compound	case	method	remark	change in the top electron barrier on going from the stoichiometric to the off-stoichiometric interface [eV]
orthorhombic (Pca2_1) Hf0.5Zr0.5O2(001) ferroelectric capacitor with W(110) electrodes at zero bias	8 cation planes thick, ordered alloy, bcc W strained to fit the film, abrupt single-domain model, polarization counted from cubic fluorite, with 1/2 O removed and 1/2 N added for each outermost cation at its top interface, polarized away from the top interface	LDA on r2SCAN+rVV10 geometries	not checked against measurements	0.03